Calculated properties

With PET-MAD-S 1.6 (machine-learned potential), we obtain for Mg10Al3Cd (Cm) a volume per atom of 21 Å^3/atom.

Calculations on PtNi3Al4 (Pm) (+3% uniaxial strain along [010]) with PBEsol yield a computed energy band gap of 0.0 eV.